First-principles data

When CdSr2RhO5 in Immm is calculated with HSE06 hybrid DFT (remark: doubtful: it includes the strain energy of another functional's geometry), the formation energy per atom is -1.60 eV atom⁻¹.